At the r²SCAN level, Na2BiFeO4 [P2/m] shows an E_f of -1.5 eV/atom.